Simulation summary

IrPd2Al8 [C2/m, monoclinic] by DFT (r2SCAN) → states at the Fermi level per eV per atom of its element (Ir 5d) 0.18, states at the Fermi level per eV per atom of its element (Pd 4d) 0.10, states at the Fermi level per eV per atom of its element (Al 3p) 0.19
LaIr6Sn4 [P-6m2] by DFT (r2SCAN) → states at the Fermi level per eV per atom of its element (La 5d) 0.33, states at the Fermi level per eV per atom of its element (La 4f) 0.056, states at the Fermi level per eV per atom of its element (Ir 5d) 0.48, states at the Fermi level per eV per atom of its element (Sn 5s) 0.047, states at the Fermi level per eV per atom of its element (Sn 5p) 0.12
Y4PS3 [Cmmm, orthorhombic] by DFT (r2SCAN) → states at the Fermi level per eV per atom of its element (Y 4d) 0.66, states at the Fermi level per eV per atom of its element (P 3p) 0.071, states at the Fermi level per eV per atom of its element (S 3p) 0.074
ScTa5C6 [C2/m, monoclinic] by DFT (r2SCAN) → states at the Fermi level per eV per atom of its element (Sc 3d) 0.16, states at the Fermi level per eV per atom of its element (Ta 5d) 0.38, states at the Fermi level per eV per atom of its element (C 2p) 0.14